Computed values

formation of [Ti(C7H4O3)(OH)4]²⁻ from [TiO(OH)4]²⁻ and C7H6O3 in aqueous solution with release of H2O, ligand, in any protonation state: salicylate / r2SCAN-D4/SMD//B3LYP-D4 with no outer waters (remark: not checked against measurements, and ωB97M-V/SMD's mean absolute error on binding constants is 9.3 log units) / log10 equilibrium constant (25 °C): 13.5